Calculated properties

With r2SCAN meta-GGA, we obtain for RbLiBr2 (R-3m, rhombohedral) a computed electronic band gap of 4.81 eV.
Calculations on Cs2AgCl7 (I4/mmm, tetragonal) with r2SCAN meta-GGA yield a computed electronic band gap of 1.07 eV.
Calculations on Ba3La (Cmmm, orthorhombic) (on the lattice of Ba3Sr) with HISS yield a computed electronic band gap of 0.00 eV.
Calculations on Y2ScInN4 (Cmmm, orthorhombic) (-3% uniaxial strain along [010]) with r2SCAN meta-GGA (remark: without LO-TO splitting) yield a highest Γ-point phonon frequency of 658 cm-1.